At the DFT (r2SCAN) level, LaCu3Ni4O12 [Im-3] shows a compression modulus of 217 GPa.
According to DFT (r2SCAN), Sc3NiC4 [Immm] has a compression modulus of 185 GPa.
According to DFT (r2SCAN), CaGeN [P4/nmm] has a compression modulus of 89 GPa.
According to r²SCAN+rVV10, β-copper(II) hypophosphite has a compression modulus of 23 GPa.